DFT results

Task: estimate the EAM (force field) result for Co3Cu (Pmmn).
Answer: volume per atom 11.3 Å³/atom

Task: estimate the rev-vdW-DF2 result for VRe3Te8 (R-3m).
Answer: calculated electronic band gap 0.00 eV